Computed values

HSE06 ΔSCF on r2SCAN geometries run on m-hafnia, copper–strontium defect pair (Cu(i)–Sr(Hf)), charge -1, atom: Sr with 7 O at 2.27 to 2.47 Å, part of the defect (remark: such values missed their lab check, which had only other elements) finished: Sr 3d core-level binding energy shift relative to substitutional Sr on the Hf site in charge state -2 = 0.38 eV
PBEsol ΔSCF on r2SCAN geometries run on ordered Hf0.5Zr0.5O2 in Pc, monoclinic, strontium substituting for hafnium, polar orthorhombic phase, Hf and Zr in alternate (001) planes, charge 0, atom: Sr with 8 O at 2.34 to 2.88 Å, part of the defect (remark: such values missed their lab check, which had only other elements) finished: Sr 3d core-level binding energy shift relative to substitutional Sr on the Hf site in charge state -2 = 1.20 eV
HSE06 ΔSCF on r2SCAN geometries run on tetragonal STO, sodium substituting for strontium, charge -1, atom: Sr with 12 O at 2.65 to 2.88 Å, 3.9 Å from the defect (remark: such values missed their lab check, which had only other elements) finished: Sr 3d core-electron binding energy shift (ΔCEBE) relative to the pristine lattice = 0.05 eV